Computed values

Q: What does HSE06 give for cubic Tc1 V1(110) surface in Pm-3m (8.5 Å thin film)?
A: The E_vac − E_F is 4.83 eV.

Q: What does vdW-DF-C09 give for tetragonal Ag1 Al2 V1(110) surface in P4/mmm (5.8 Å thin film) (remark: doubtful)?
A: The E_vac − E_F is 4.11 eV.

Q: What does HSE06 give for monoclinic Au9 Mg2(001) surface in C2/m (12.4 Å thin film)?
A: The E_vac − E_F is 4.67 eV.

Task: estimate the PBEsol result for the (110) surface of Co3Ga2 in P4/mmm (7.9 Å film).
Answer: E_vac − E_F 4.91 eV

Q: What does HSE06 give for the (001) surface of Ca2ScO3 in Immm (14.8 Å film)?
A: The E_vac − E_F is 3.44 eV.

Q: What does HSE06 give for hexagonal Ge3 La2 Zn6(10-10) surface in P-62m (19.7 Å thin film)?
A: The E_vac − E_F is 3.15 eV.

Task: estimate the v2-sregTM result for monoclinic Ge2 Ir1 Pt1(010) surface in P21/m (7.4 Å thin film).
Answer: E_vac − E_F 4.79 eV

Q: What does PBEsol give for a (100) film of Pd1 Sb2 Zr1 (≈8-Å-thick layer with the outermost Sb substituted by Bi, indices in the ordered crystal's lattice basis)?
A: The E_vac − E_F is 4.16 eV.